DFT results

Cu2K3F7 (103) surface [I4/mmm, no. 139], top layer F, then a half layer of K and CuF
functional: r²SCAN
surface energy: 0.5 J/m²

zircon-type YAsO4 (110) surface, top layer 2 O, then YAs
functional: r²SCAN
surface energy: 1.0 J/m²

Al2Co3Si3 (010) surface [P-1, no. 2], top layer Si, then Al
functional: r²SCAN
surface energy: 1.3 J/m²

HoNi2Ge2 [I4/mmm], (101) surface, ending in half a plane of Ho over Ni
functional: r²SCAN
surface energy: 1.6 J/m²